First-principles data

Q: What does TASK give for CdInPS (No. 160) (uniaxial [0001] strain of -2.4%)?
A: The theoretical smallest direct gap is 2.080 eV.

Q: What does MACE-MPA-0 (machine-learned potential) give for Ti2FeZn3 intermetallic (No. 166)?
A: The formation energy is -0.12 eV per atom.

Q: What does PBEsol+SOC give for ordered Hf0.5Ti1.5Zn (No. 164) (remark: doubtful)?
A: The net magnetic moment is 0.15 μB per atom.

Task: estimate the PBEsol result for Na3LiCu4S4 (C2/m).
Answer: mean electron effective mass 0.11 electron masses

Task: estimate the evGW@r2SCAN result for Cu2ZnSnS3Se (No. 1) (uniaxial [010] strain of +2%).
Answer: theoretical band gap 0.59 eV

Q: What does r2SCAN give for CsRbMg2As2 (cesium rubidium magnesium arsenide) (No. 99)?
A: The formation energy is -0.83 eV per atom.

Q: What does LAK give for CsTlInNbTe4 (I222) (remark: doubtful)?
A: The hole mass (harmonic mean over directions) is 0.569 m_e.

Q: What does PBEsol give for CrGa2 (P6/mmm)?
A: The theoretical band gap is 0.00 eV.

Task: estimate the HSE06 result for TiCo3B (titanium cobalt boride) (No. 221).
Answer: longitudinal speed of sound in a polycrystal 7.432 km/s, transverse speed of sound in a polycrystal 4.065 km/s and elastic Debye temperature 620.0 K

Task: estimate the PBEsol result for Ir4Ni intermetallic (No. 166) (-3% equibiaxial strain in (0001), other strain components zero) (remark: without LO-TO splitting).
Answer: highest zone-center phonon frequency 292 cm⁻¹

Q: What does r2SCAN give for TaNiSi (tantalum nickel silicide) (No. 216) (biaxially strained by +2% in the (001) plane)?
A: The volume is 15.2 Å³ per atom.

Q: What does PET-OMAD-S (machine-learned potential) give for HfGaS (P4/nmm)?
A: The formation energy is -1.09 eV per atom.

Task: estimate the OFR2 result for Ti2HfNbC4 (titanium hafnium niobium carbide) (No. 99).
Answer: formation energy -0.97 eV per atom

Q: What does r2SCAN give for Ca2Y4SO7 (No. 160)?
A: The density is 4.109 g/cm³, the mean distance to the nearest neighbour is 2.298 Å, the lattice constant a is 6.919 Å, the lattice constant c is 16.96 Å and the mean distance from the Y site to its first shell of neighbours is 2.293 Å.

Task: estimate the r2SCAN result for Pb2Cd2S3Se (No. 166) (shear strain of +3.6% between the [1-100] and [0001] directions).
Answer: energy relative to the unstrained cell 3.334 meV/atom and shear stress 1.237 GPa

Task: estimate the r2SCAN result for Sr2Se5S (P1).
Answer: theoretical band gap 0.87 eV